{"formula": "Al₂PAs", "sg": "R3m", "case": "ε_biax = -2.4% in the (0001) plane", "xc": "GFN1-xTB (tight binding)", "wavenumber of the lowest-lying optical phonon at the Brillouin zone centre (negative if imaginary) [cm^-1]": 62.14}
{"formula": "Si₂NbTa₂C₅", "sg": "Imm2", "xc": "PET-OMAD-S (machine-learned potential)", "wavenumber of the lowest-lying optical phonon at the Brillouin zone centre (negative if imaginary) [cm^-1]": -94.27}
{"formula": "Bi₄NO₄Br", "sg": "C2/m", "xc": "SevenNet-0 (machine-learned potential)", "wavenumber of the lowest-lying optical phonon at the Brillouin zone centre (negative if imaginary) [cm^-1]": -183.0}
{"formula": "InAlSb2", "sg": "P3m1", "case": "-1% biaxial strain in the (0001) plane", "xc": "DFT (PBEsol)", "wavenumber of the lowest-lying optical phonon at the Brillouin zone centre (negative if imaginary) [cm^-1]": 35.20}